First-principles data

## (001)-oriented monoclinic HfO2 after surface hydroxylation (7.6 × 10¹⁴ OH/cm² in bridging sites), N atom (in C12H29N3Ta; bonded to C and Ta) of the adsorbed product of the step O-H* + Ta(NtBu)(NEt2)3 → O-Ta(NtBu)(NEt2)2* + HNEt2, adsorbate coverage of 0.95 per nm²
r2SCAN ΔSCF on r2SCAN+rVV10 geometries results
remark: its lab check passed, but had no case like this; the product may have lower forms
core-level N 1s binding energy (from the vacuum level of the adsorbate-free surface, calibrated to one measured line): 401.39 eV

## hydroxylated α-cristobalite SiO2(101) (single silanols, 4.9 OH/nm²), band of the O-H stretch of OH bonded to Hf (the 3rd highest in wavenumber of 3 such; one mode per cell) at the reacting site before the step Hf-O-H* + ZnEt2 → Hf-O-ZnEt* + C2H6 (earlier: HfCl4 binds at O-H and loses Cl as HCl, then H2O replaces the grafted group's Cl with OH, releasing HCl (three times)), 1.6 nm² supercell
rev-vdW-DF2 results
remark: not checked against measurements
infrared intensity (per cell, field normal to the surface): 18 km/mol